Simulation summary

TiNbRh₆In₄ in No. 65; HSE06; heat of formation -0.71 eV per atom
SrHOBr in No. 12; r2SCAN; heat of formation -2.26 eV per atom
In₄GaP₄As in No. 119; PBEsol; heat of formation -0.22 eV per atom
Y₂TiIr₃ in No. 123; PET-MAD-S 1.6 (machine-learned potential); heat of formation -0.91 eV per atom
Fe₈Co₄SiGe₃ in No. 215; r²SCAN-L (remark: doubtful: it includes the strain energy of another functional's geometry); heat of formation -0.17 eV per atom
La₃AuO₆ in No. 10; r2SCAN; heat of formation -2.98 eV per atom
Cs₂InBr₄Cl in No. 107; PBEsol; heat of formation -1.54 eV per atom
CrIr₇ in No. 225; HSE06; heat of formation -0.10 eV per atom
V5Ru3 in P4/mmm; HSE06; heat of formation -0.44 eV per atom
RbIrF₆ in No. 166; PBEsol; heat of formation -1.92 eV per atom
CaOF in No. 12; r²SCAN+rVV10; heat of formation -3.25 eV per atom
WCo3 in P-6m2; HSE06 (remark: doubtful: it includes the strain energy of another functional's geometry); heat of formation 0.31 eV per atom
ZrV₂S in No. 63; HSE06; heat of formation -0.88 eV per atom
CaTl₂MoWO₈ in No. 160; r2SCAN; heat of formation -2.18 eV per atom
VHfTaTe₆ in No. 146; r²SCAN+D3(BJ) (remark: doubtful: it includes the strain energy of another functional's geometry); heat of formation -0.60 eV per atom
Mo₃Se₄ in No. 166; HSE06 (remark: not the ground state; doubtful: it includes the strain energy of another functional's geometry); heat of formation -0.14 eV per atom
SrCdSCl₂ in No. 10; HSE06 (remark: doubtful: it includes the strain energy of another functional's geometry); heat of formation -1.68 eV per atom
Sb₂O₅ in No. 15; MACE-MPA-0 (machine-learned potential); heat of formation -1.44 eV per atom [experiment: formation enthalpy -971.9 kJ/mol (298 K)]
CrRu₂ZnHg in No. 59; optB86b-vdW (remark: doubtful: it includes the strain energy of another functional's geometry); heat of formation 0.17 eV per atom
AlSb₂GaN₄ in No. 82; WC (remark: doubtful: it includes the strain energy of another functional's geometry); heat of formation 0.12 eV per atom
NaBiTi₂O₆ in No. 99; MACE-MPA-0 (machine-learned potential); heat of formation -2.58 eV per atom
Ca3LaSe4 in Cmmm; WC (remark: doubtful: it includes the strain energy of another functional's geometry); heat of formation -2.10 eV per atom
RbAgCu2H4 in F-43m; r²SCAN-L; heat of formation 0.16 eV per atom
Hf₂Te₃SeCl₄ in No. 8; rev-vdW-DF2; heat of formation -1.23 eV per atom
Ba₄HgPb₂ in No. 166; MS2 (remark: doubtful: it includes the strain energy of another functional's geometry); heat of formation -0.59 eV per atom
ZnCd₅O₆ in No. 157; HSE06 (remark: doubtful: it includes the strain energy of another functional's geometry); heat of formation -1.10 eV per atom
IrCo₄Ni₃ in No. 156; HSE06; heat of formation -0.11 eV per atom
LaPtAlGe in No. 63; SevenNet-l3i5 (machine-learned potential); heat of formation -1.09 eV per atom
TiB in I41/amd; PBEsol; heat of formation -0.87 eV per atom [experiment: TiB (Pnma): formation enthalpy -160 kJ/mol (298 K)]
RuNi3Al4 in P4/mmm; r2SCAN; heat of formation -0.70 eV per atom
FeIrPt₆ in No. 139; r2SCAN; heat of formation -0.15 eV per atom
Sc₃Te₂Se₂ in No. 12; mBEEF; heat of formation -1.58 eV per atom